Computed values

[PET-OMAD-S (machine-learned potential)] hafnium digermanide (HfGe2) (Cmcm), (001) surface, 3.8 Å slab: surface energy γ = 1.4 J/m²
[GGA-PBE] bcc indium metal, Pb_In center, 1 of 32 replaced: a-axis lattice constant = 3.821 Å, mean distance between the dopant and its 8 nearest neighbours = 3.360 Å, volume change per atom = 0.887 %